First-principles data

According to LDA, the (010) surface of MnP-type zirconium monotelluride (7.5 Å slab) has a work function φ of 4.1 eV.